Crystal; Symmetry; Case; Theory; Remark; Result; experiment
Hg2ZnTeS2; Imm2; -; PET-MAD-S 1.6 (machine-learned potential); -; "transverse speed of sound in a polycrystal 1.582 km/s; elastic Debye temperature 177.4 K"; -
hexagonal FeGe; P6/mmm; -; DFT (PBE); -; magnetic moment 0.7 μB per atom; FeGe (B20, P213): saturation moment per atom 0.5 μB (bulk, field-saturated helimagnet)
rutile TiO2; -; (001) surface plane, 7.4 Å thick layer; HSEsol; -; electron affinity 3.7 eV; TiO2 (rutile, P42/mnm): electron affinity 4 eV (single crystal, derived from Au barrier height, assuming effective mass 9 m0, Au Schottky barrier)
OsRuTi2; Fm-3m; -; DFT (r2SCAN); doubtful: it includes the strain energy of another functional's geometry; formation energy -0.8 eV per atom; -
Al3In2Sb5; R3m; (11-20) surface plane, 4.5 Å thick layer; DFT (PBEsol); -; electron affinity 3.8 eV; -
Os2Sc; P6_3/mmc; -; DFT (r2SCAN); -; "lattice constant a 5.163 Å; lattice constant c 8.583 Å; density 14.26 g/cm³; mean distance to the nearest neighbour 2.692 Å; shortest distance between two atoms 2.487 Å"; a = 5.179, c = 8.484 Å (C14)
Rb2SiF6; Fm-3m; (110) surface plane, 9.2 Å thick layer; DFT (PBE); -; electron affinity 1.6 eV; -
Pb4Ti2Sb2O13; Imm2; neutral O vacancy (site 5 of 7), 42-atom cell, from the pure elements; SevenNet-0 (machine-learned potential); -; formation energy 3.0 eV; -
YOCl; P4/nmm; (101) surface plane, 9.9 Å thick layer; HSE06@PBE; -; electron affinity 1.7 eV; -
rock-salt InN; Fm-3m; (110) surface, 6.6 Å film; PBE+D4; -; density of states within about 0.2 eV of the Fermi level 0.185 states/eV per atom; -
GaAl4P3Sb2; R3m; -; SevenNet-0+D3(BJ) (machine-learned potential); -; "shear modulus (Hill average) 22.20 GPa; Young's modulus (Hill average) 59.89 GPa; elastic constant C11 103.1 GPa; elastic constant C12 49.55 GPa; elastic constant C13 43.95 GPa; elastic constant C33 114.7 GPa"; -
Au4Zn3Cd; R-3m; -; AM05; -; "density of states within about 0.4 eV of the Fermi level 0.284 states/eV per atom; highest zone-centre vibration of the computed cell 224.9 cm⁻¹; energy of mixing from AuCd and AuZn in the R-3m structure 22.47 meV/atom"; -